DFT results

| crystal | space group | functional | remark | lowest optical phonon at the zone centre (negative if imaginary) [cm⁻¹] |
|---|---|---|---|---|
| In4BAs5 | Imm2, #44 | DFT-r2SCAN | - | 43.55 |
| CdZr3Rh2 | Fmmm, #69 | PET-MAD-S 1.6 (machine-learned potential) | doubtful: it relaxed to a cell whose proportions differ from the given one's by over 8% | -91.90 |